[TM] cobalt phosphosulfide [Pmn2_1] (remark: doubtful: the gap is so narrow that the bands may be inverted): mean electron effective mass = 0.76 m_e
[EV93] K2SnCd2Te4 [C2/m] (remark: doubtful): mean electron effective mass = 0.39 m_e
[DFT (LDA)] Sr2CdC3N6 [C2/m]: mean electron effective mass = 0.72 m_e
[DFT-r2SCAN] CaB2SiO6 [R-3]: mean electron effective mass = 2.09 m_e
[GAM] KAg3TiSe4 [P-43m]: mean electron effective mass = 0.47 m_e
[SG4] LiMg2GaS4 [I-42m]: mean electron effective mass = 0.29 m_e
[EV93] Be2Hg2STe3 [Pmm2]: mean electron effective mass = 0.11 m_e
[DFT-r2SCAN] sodium tetrathiotantalate [P-43m]: mean electron effective mass = 2.24 m_e
[DFT-PBEsol] Sr3Ca5N4F4 [Cm]: mean electron effective mass = 0.37 m_e
[vdW-DF3-opt2] Cu2Sc2S3Te [C2]: mean electron effective mass = 0.55 m_e
[DFT-PBEsol] KTlSeS [Ima2] (remark: doubtful): mean electron effective mass = 0.25 m_e
[DFT-r2SCAN] Rb2LiTlI4 [P2/m]: mean electron effective mass = 0.55 m_e
[r2SCAN+D4] LiSb3O4Br2 [Amm2]: mean electron effective mass = 0.57 m_e
[HLE17] Cs2SrMg2S4 [C2/m]: mean electron effective mass = 0.38 m_e
[DFT-r2SCAN] K2PdO2 [Cmc2_1] (remark: doubtful): mean electron effective mass = 2.18 m_e
[DFT-HSE06] Lu2GeMoO8 [I-4]: mean electron effective mass = 2.90 m_e
[WC] LiBaBi [P-6m2]: mean electron effective mass = 0.07 m_e
[DFT-PBEsol] SrZnAs [C2/m]: mean electron effective mass = 0.46 m_e
[DFT-PBEsol] ZrTi2Pd3Si3 [P3m1]: mean electron effective mass = 0.96 m_e
[DFT-r2SCAN] CuBi2F8 [C2/m] (remark: doubtful): mean electron effective mass = 3.12 m_e
[HISS] BaGa2Se2Te2 [Cccm]: mean electron effective mass = 0.34 m_e
[DFT-r2SCAN] CsNaZn2P2 [P-3m1]: mean electron effective mass = 0.44 m_e
[DFT-r2SCAN] In2Se5 [I4/m]: mean electron effective mass = 0.22 m_e
[DFT (LDA)] Zn3Sc2O6 [R3m]: mean electron effective mass = 0.32 m_e